Simulation summary

Formula, Space group, Case, Method, Calculated energy gap [eV], observed
tetragonal TiO2, No. 137, on the lattice of HfO2, BLYP, 1.77, unstrained TiO2 (phase not stated): band gap 3.03 eV (300 K)
t-HfO2, -, -, DFT-HSE06, 6.30, HfO2 (phase not stated): band gap 6.0 eV (gate oxide)
trigonal TiS2, No. 164, +2.4% biaxial strain in the (0001) plane, PBE+D3(BJ), 0.00, "unstrained TiS2 (C6 (CdI2 type), P-3m1): optical gap 0.7 eV (298 K, near-stoichiometric, slightly Ti-rich)"
beta-quartz GeO2, No. 180, -, HSE06@PBE, 4.87, "GeO2 (rutile, P42/mnm): band gap 4.68 eV"
c-Si, -, -, PBE0, 1.77, band gap 1.1 eV (crystalline)
tetragonal PbHfBa2O6, No. 123, -0.75% biaxial strain in the (001) plane, SCAN, 0.80, -
SnGeSi2O8, Immm, -, PBE0@PBE, 5.14, -
rhombohedral ordered Ba0.5Sr0.5O, No. 166, -, HSEsol, 3.95, -
trigonal ordered MgS0.5Se0.375Te0.125, No. 156, +1.5% biaxial strain in the (0001) plane, HSE06@PBE, 2.10, -
orthorhombic Sc2Se3, No. 62, +1% biaxial strain in the (100) plane, PBE0, 1.76, unstrained Sc2Se3 (Fddd): band gap 2.13 eV
hexagonal ordered GaSe0.5S0.5, No. 186, -0.5% biaxial strain in the (0001) plane, r²SCAN+D4, 1.74, -
trigonal SbBN2, No. 164, -, DFT-HSE06, 2.32, -